Calculated properties

Formula; System; Functional; Remark; Result
amorphous gallium zinc oxide with an atomic Ga:Zn ratio of 1:1; "O atom (bonded to 1 Ga and 2 Zn; 3.12 Å from the defect) at an O vacancy (charge +2; the missing O was bonded to 2 Ga and 1 Zn; nearest metals Ga at 1.8 Å, Zn at 2.5 Å, Ga at 2.6 Å, Ga at 2.7 Å and Ga at 3.4 Å)"; r²SCAN; "such values missed their lab check; a learned potential made the glass; includes a lasting rearrangement of the glass; the sign means little, as η is near 1"; "¹⁷O quadrupolar coupling constant C_Q -4.02 MHz; EFG asymmetry parameter η 0.94"
amorphous In-Ga oxide (In:Ga = 1:5); O atom (bonded to 3 Ga at 1.89 to 1.98 Å), defect-free, quenched sample 3; r2SCAN with semicore states; "such values missed their lab check; a learned potential made the glass"; ¹⁷O quadrupolar coupling constant C_Q 5.01 MHz
amorphous In-Ga oxide (In:Ga = 1:2); "O atom (bonded to 3 Ga; 2.72 Å from the defect) at interstitial H (charge -1; as H on metal; nearest metals Ga at 1.5 Å, Ga at 2.5 Å, Ga at 3.0 Å, Ga at 3.1 Å and Ga at 3.3 Å)"; HSE06 on r2SCAN geometries; "such values missed their lab check; a learned potential made the glass; usually not the lowest form at this charge"; ¹⁷O quadrupolar coupling constant C_Q 5.86 MHz
amorphous gallium zinc oxide with an atomic Ga:Zn ratio of 5:1; "O atom (bonded to 3 Ga and 1 Zn; 2.51 Å from the defect) at interstitial H (charge -1; as H on metal; nearest metals Ga at 1.6 Å, Zn at 2.2 Å, Zn at 2.8 Å, Ga at 2.9 Å and Ga at 3.0 Å)"; r²SCAN; "such values missed their lab check; a learned potential made the glass; usually not the lowest form at this charge"; "¹⁷O quadrupolar coupling constant C_Q 2.07 MHz; EFG asymmetry parameter η 0.47"